Simulation summary

[r²SCAN] chalcopyrite-type zinc silicon diphosphide, neutral Zn-site vacancy (VZn): change in total cell magnetization due to one vacancy = 1.76 μ_B
[r²SCAN] cubic BaFeO3 (Pm-3m), neutral O vacancy: change in total cell magnetization due to one vacancy = 1.99 μ_B
[r²SCAN] ZrAl3-type MnPd₃, neutral Mn-site vacancy (VMn): change in total cell magnetization due to one vacancy = 3.9 μ_B
[r²SCAN] cubic TaNiGa (F-43m), neutral Ni-site vacancy (VNi): change in total cell magnetization due to one vacancy = 0.00 μ_B
[r²SCAN+rVV10] trigonal Ca₃Mg₂As₂Te₂ (P-3m1), neutral Te-site vacancy (VTe): change in total cell magnetization due to one vacancy = 0.00 μ_B
[r²SCAN] orthorhombic WNiPd (Pmmn), neutral Ni-site vacancy (VNi): change in total cell magnetization due to one vacancy = 0.00 μ_B
[r²SCAN] monoclinic MgTiO₃ (magnesium titanium trioxide) (P2₁/c), neutral O-site vacancy (VO): change in total cell magnetization due to one vacancy = 0.00 μ_B
[r²SCAN] K5Li3BaMgNi2As4S4 (P-1), neutral S vacancy: change in total cell magnetization due to one vacancy = 0.00 μ_B
[r²SCAN] tetragonal ScTi₃Ni₃Pt₉ (P4/mmm), neutral Ni-site vacancy (VNi): change in total cell magnetization due to one vacancy = 0.00 μ_B
[r²SCAN] AgCu3Mo2Te8 (C2), neutral Cu vacancy: change in total cell magnetization due to one vacancy = 0.00 μ_B
[r²SCAN] trigonal CeSc₂In₉(BO₃)₁₂ (P3), neutral O-site vacancy (VO): change in total cell magnetization due to one vacancy = 0.00 μ_B
[r²SCAN] tetragonal Mn₂Co₂NiRhSn₂ (P-4m2), neutral Co-site vacancy (VCo): change in total cell magnetization due to one vacancy = -2.65 μ_B